Calculated properties

Calculations on interstitial bromine diffusion in cubic AlOs in #221 (HBr/H2 atmosphere at 1 bar per gas, treated as a dilute solid solution with no compound precipitation) with RPBE + harmonic transition-state theory on rescaled r2SCAN geometries and vibrations (remark: not checked against measurements; the small cell strains the interstitial, raising its energy; the small cell strains the saddle, raising its energy) yield a log₁₀[Φ/(atoms m⁻¹ s⁻¹)] at 100 °C of -112.7, a log₁₀[Φ/(atoms m⁻¹ s⁻¹)] at 400 °C of -55.0 and a log₁₀[Φ/(atoms m⁻¹ s⁻¹)] at 800 °C of -28.1.

Calculations on interstitial carbon diffusion in hexagonal Co in #194 (ferromagnetic, along the fastest direction, in the (001) plane, CH4 and H2 partial pressures of 1 bar each, assuming a dilute solution and no compound formation) with RPBE + harmonic transition-state theory (remark: this method missed its lab check on diffusivities) yield a log₁₀[Φ/(atoms m⁻¹ s⁻¹)] at 100 °C of -13.1, a log₁₀[Φ/(atoms m⁻¹ s⁻¹)] at 400 °C of 5.4 and a log₁₀[Φ/(atoms m⁻¹ s⁻¹)] at 800 °C of 14.2.

With PBEsol + harmonic transition-state theory on rescaled r2SCAN geometries and vibrations, we obtain for interstitial phosphorus diffusion in cubic AlCo in #221 (exposed to P2 at 1 bar, extrapolated from infinite dilution, ignoring compound formation) (remark: not checked against measurements; run without spin, though r2SCAN would give the crystal moments; the small cell strains the interstitial, raising its energy; the small cell strains the saddle, raising its energy) a log₁₀[Φ/(atoms m⁻¹ s⁻¹)] at 100 °C of -44.3, a log₁₀[Φ/(atoms m⁻¹ s⁻¹)] at 400 °C of -16.8 and a log₁₀[Φ/(atoms m⁻¹ s⁻¹)] at 800 °C of -4.0.

With r2SCAN+rVV10 + harmonic transition-state theory on rescaled r2SCAN geometries and vibrations, we obtain for interstitial boron diffusion in orthorhombic MoN in #62 (kick-out configuration with B in place of N at the energy minimum, transport along the fastest axis [001], B2H6/H2 atmosphere with 1 bar of each gas, hypothetical dilute solution with no compound forming) (remark: not checked against measurements; the defect's cell may have distorted, which slightly raises its energy) a log₁₀[Φ/(atoms m⁻¹ s⁻¹)] at 100 °C of -33.3, a log₁₀[Φ/(atoms m⁻¹ s⁻¹)] at 400 °C of -6.0 and a log₁₀[Φ/(atoms m⁻¹ s⁻¹)] at 800 °C of 6.7.

Calculations on interstitial phosphorus diffusion in cubic Ta in #229 (PH3/H2 atmosphere at 1 bar per gas, treated as a dilute solid solution with no compound precipitation) with r2SCAN+rVV10 + harmonic transition-state theory on rescaled r2SCAN geometries and vibrations (remark: not checked against measurements; beyond the dilute limit, so only a formal value) yield a log₁₀[Φ/(atoms m⁻¹ s⁻¹)] at 100 °C of 11.2, a log₁₀[Φ/(atoms m⁻¹ s⁻¹)] at 400 °C of 16.7 and a log₁₀[Φ/(atoms m⁻¹ s⁻¹)] at 800 °C of 19.4.

With RPBE + harmonic transition-state theory on rescaled r2SCAN geometries and vibrations, we obtain for interstitial oxygen diffusion in cubic CNb in #225 (ground state O on a C site with the C atom pushed out, 1 bar each of H2O and H2, dilute limit, no compound formation) (remark: not checked against measurements; the defect's cell may have distorted, which slightly raises its energy; reaching this path from the most stable site may cost more) a log₁₀[Φ/(atoms m⁻¹ s⁻¹)] at 100 °C of -52.6, a log₁₀[Φ/(atoms m⁻¹ s⁻¹)] at 400 °C of -20.1 and a log₁₀[Φ/(atoms m⁻¹ s⁻¹)] at 800 °C of -4.8.

Calculations on interstitial boron diffusion in orthorhombic Si2Zr in #63 (kick-out configuration with B in place of Si at the energy minimum, transport along the fastest axis [100], B2H6/H2 atmosphere with 1 bar of each gas, hypothetical dilute solution with no compound forming) with RPBE + harmonic transition-state theory on rescaled r2SCAN geometries and vibrations (remark: not checked against measurements; one saddle of the network is mostly a move of host atoms, with an assumed prefactor; an unconverged hop may be higher) yield a log₁₀[Φ/(atoms m⁻¹ s⁻¹)] at 100 °C of -16.8, a log₁₀[Φ/(atoms m⁻¹ s⁻¹)] at 400 °C of 3.0 and a log₁₀[Φ/(atoms m⁻¹ s⁻¹)] at 800 °C of 12.6.

Calculations on Cl migration by the interstitial mechanism in Ni2Si in Pnma (in the fastest direction, along [010], under 1 bar each of HCl and H2, as if the solution stayed dilute and no compound formed) with RPBE + harmonic transition-state theory on rescaled r2SCAN geometries and vibrations (remark: not checked against measurements; the small cell strains the interstitial, raising its energy; the small cell strains the saddle, raising its energy; an unconverged hop may be higher) yield a log₁₀[Φ/(atoms m⁻¹ s⁻¹)] at 100 °C of -80.4, a log₁₀[Φ/(atoms m⁻¹ s⁻¹)] at 400 °C of -37.0 and a log₁₀[Φ/(atoms m⁻¹ s⁻¹)] at 800 °C of -16.8.

With PBEsol + harmonic transition-state theory on rescaled r2SCAN geometries and vibrations, we obtain for interstitial oxygen diffusion in hexagonal Re in #194 (fastest direction: [001], at 1 bar H2O and 1 bar H2, dilute limit, compound formation neglected) (remark: the same calculation in r2SCAN missed its lab check on diffusivities; reaching this path from the most stable site may cost more) a log₁₀[Φ/(atoms m⁻¹ s⁻¹)] at 100 °C of -29.1, a log₁₀[Φ/(atoms m⁻¹ s⁻¹)] at 400 °C of -7.2 and a log₁₀[Φ/(atoms m⁻¹ s⁻¹)] at 800 °C of 3.2.

Calculations on interstitial boron diffusion in cubic Ni in #225 (ferromagnetic host, exposed to B2H6 and H2 at 1 bar each, treated as a dilute solid solution with no compound precipitation) with PBEsol + harmonic transition-state theory on rescaled RPBE geometries and vibrations (remark: the same calculation in RPBE missed its lab check on diffusivities; beyond the dilute limit, so only a formal value) yield a log₁₀[Φ/(atoms m⁻¹ s⁻¹)] at 100 °C of 7.6, a log₁₀[Φ/(atoms m⁻¹ s⁻¹)] at 400 °C of 16.9 and a log₁₀[Φ/(atoms m⁻¹ s⁻¹)] at 800 °C of 21.3.

With PBEsol + harmonic transition-state theory on rescaled r2SCAN geometries and vibrations, we obtain for O migration by the interstitial mechanism in ZrN in Fm-3m (under 1 bar of O2, as if the solution stayed dilute and no compound formed) (remark: not checked against measurements; beyond the dilute limit, so only a formal value) a log₁₀[Φ/(atoms m⁻¹ s⁻¹)] at 100 °C of -10.0.

Calculations on Cl migration by the interstitial mechanism in TiC in Fm-3m (at rest Cl takes a site of C and pushes that atom out, under 1 bar each of HCl and H2, as if the solution stayed dilute and no compound formed) with PBEsol + harmonic transition-state theory on rescaled r2SCAN geometries and vibrations (remark: not checked against measurements; the lowest interstitial has a host atom off its site, which may take a high barrier to reach; the small cell strains the saddle, raising its energy; a lower path may have been missed) yield a log₁₀[Φ/(atoms m⁻¹ s⁻¹)] at 100 °C of -115.0, a log₁₀[Φ/(atoms m⁻¹ s⁻¹)] at 400 °C of -55.5 and a log₁₀[Φ/(atoms m⁻¹ s⁻¹)] at 800 °C of -27.8.